* Bi1 Na4 S8 Sc3 (R$\bar{3}$m): DFT (r2SCAN) formation energy relative to the convex hull 17 meV atom⁻¹, cohesive energy E$_c$ 4.36 eV per atom, density 3.40 g cm⁻³, energy of formation including the spin-orbit interaction -1.693 eV per atom